DFT results

Formula & Space group & Theory & Cohesive energy in the random-phase approximation [eV/atom] \\
\hline
TiCrC$_2$ & R-3m & the RPA on formation and cohesion (on r2SCAN's orbitals) & 6.02 \\
CaCoC & P2$_1$/c & the RPA on formation and cohesion (on r2SCAN's orbitals) & 4.36 \\